First-principles data

Formula, System, Method, Remark, IR intensity per cell from the dynamic dipole normal to the surface [km/mol]
(101) surface of α-cristobalite SiO2 with 4.9 Q³ silanols/nm², "band of the C-C stretch of CH bonded to two C and Hf (the lower in wavenumber of 2 such; one mode per cell) at the reacting site after the step O-Hf(C5H5)(NMe2)2* → O-HfH(C5H5)(NMe2)* + MeN=CH2 (earlier: HfCp(NMe2)3 binds at O-H and loses NMe2 as HNMe2), 1.6 nm² cell", rev-vdW-DF2, not checked against measurements; the product may have lower forms, 0.3
bare Si(001) slab with the (2×1) reconstruction, "band of the Si-Ge stretch of GeH3 bonded to Si (mixed with the motion of the slab's own bonds; one mode per cell) at the reacting site after the step GeH4(g) → GeH3* + H* (at the two atoms of one dimer (bare Si and bare Si)), 2.4 nm² cell", rev-vdW-DF2, not checked against measurements; the product may have lower forms, 0.1